In4AsP3 [P-43m], interstitial Au, an ordered alloy
functional: r2SCAN+rVV10
Q_Bader(Au), q = +1: -0.29 e

zinc-blende BP, interstitial Au
functional: r²SCAN
Q_Bader(Au), q = +1: -0.38 e
Q_Bader(Au), q = 0: -0.42 e
Q_Bader(Au), q = -1: -0.58 e

rhombohedral TiBaO3 [R3m], Au-on-Ti substitution
functional: r²SCAN
remark: this charge state isn't settled
Q_Bader(Au), q = -1: 1.24 e

tetragonal PbTiO3 [P4mm], Au on Ti's site
functional: r²SCAN
Q_Bader(Au), q = +1: 1.75 e
Q_Bader(Au), q = 0: 1.44 e
Q_Bader(Au), q = -1: 1.26 e
Q_Bader(Au), q = -3: 0.43 e